DFT results

Crystal, Space group, System, lab value, Functional, Remark, Result
orthorhombic WYN2, Pnma, (212)-oriented surface, -, r2SCAN+rVV10, -, WF 3.6 eV
Zr3TiSn4O12, Pm, -, -, HSE06, without LO-TO splitting, ω_max(Γ) 765 cm⁻¹
monoclinic CrFeY2O6, P21/c, -, -, r2SCAN+U, -, net spin moment 0.2 μB per atom
hexagonal Al4GeC4, P63mc, -, -, r2SCAN+rVV10, -, calculated density 3.65 g/cc; cohesive energy 5.61 eV atom⁻¹
ilmenite-type ZnTiO3, R-3, -, -, Boltzmann equation in r2SCAN+rVV10, -, "proportion of κL due to wave-like phonon tunnelling at 300 K (Boltzmann equation, r2SCAN) 7.79 %; ratio of maximum to minimum directional lattice thermal conductivity at 300 K from the Boltzmann transport equation with the r2SCAN functional 1.19; smallest principal value of the lattice thermal conductivity tensor at 300 K from the Boltzmann transport equation with r²SCAN 6.05 W/(m K); mean relative phonon linewidth at 300 K (BTE, r2SCAN) 2.93 %; average lattice thermal conductivity at 300 K (r2SCAN+rVV10) 6.8 W/(m K)"
NaAlSi2N4, I-4, -, -, "r2SCAN with the gap of HSE06, with independent particles", -, k_film(193 nm) 0.35; Re(ñ) of the film at 193 nm 2.52
pyrochlore yttrium pyrogermanate, -, -, -, r2SCAN, -, calculated density 5.90 g/cc; energy relative to the most stable decomposition products -54 meV atom⁻¹; cohesive energy 6.09 eV atom⁻¹
hexagonal Ba3As2P, P-62m, -, -, r2SCAN+rVV10, -, "a-axis lattice thermal conductivity at 300 K (r2SCAN, phonon BTE) 2.57 W/(m K); κph(300 K) parallel to b from the Peierls–Boltzmann equation at the r²SCAN level 2.57 W/(m K); c-axis κ_lat at 300 K from first-principles Boltzmann transport (r²SCAN) 2.60 W/(m K); phonon mean free path at 50% cumulative lattice thermal conductivity at 300 K (BTE, r2SCAN) 27.5 nm; average lattice thermal conductivity κL at 300 K without isotope scattering (Boltzmann transport equation, r2SCAN) 2.59 W/(m K); relative weight of four-phonon processes in the scattering of heat-conducting phonons at 300 K (r2SCAN Boltzmann transport) 5.3 %"
tetragonal Nb5Ba2O9, P4/mmm, (001)-oriented surface, -, r2SCAN, -, E_surf 1.1 J/m^2
AgAl5Se8, P-42m, (001) surface, -, r2SCAN, -, E_surf 0.3 J/m^2
orthorhombic indium titanate (In2TiO5), Pnma, start: r²SCAN, -, G0W0@r2SCAN, -, minimum over k of Ec(k) − Ev(k) in r2SCAN-based G0W0 3.92 eV; G₀W₀/r²SCAN gap difference Eg(direct) − Eg(fundamental) 0.03 eV
Bi4O4Se3, Amm2, -, -, HSE06, -, theoretical smallest direct gap 1.61 eV
triclinic BaCuO4, P-1, -, -, r2SCAN+U, without scattering by spins, "κL along a at 300 K (BTE, r2SCAN+U) 2.57 W/(m K); κ_lat,b (300 K, BTE, r²SCAN+U) 2.76 W/(m K); κph ∥ c (300 K, BTE, r2SCAN with Hubbard U) 2.38 W/(m K); largest eigenvalue of κ_lat (r2SCAN+U, phonon BTE, T = 300 K) 3.28 W/(m K); average κL at 300 K without isotope scattering (r2SCAN+U, phonon BTE) 2.66 W/(m K)"
Mg2ZnGa3, Cmcm, -, -, "Meep, on r2SCAN", -, extinction ratio of the wire-grid polariser at a wavelength of 248 nm 17.7 dB; wire-grid transmittance T at λ = 248 nm 60 %
Cu3CdO4, Pm-3n, -, -, r2SCAN+U, -, calculated density 7.13 g/cc; energy relative to the most stable decomposition products 58 meV atom⁻¹
α-cobalt, P63/mmc, -, "Co (face-centered cubic, Fm-3m): formation enthalpy = 0.11 kcal/mol (298 K, relative to hexagonal Co)", r2SCAN, -, formation energy 0.0 eV atom⁻¹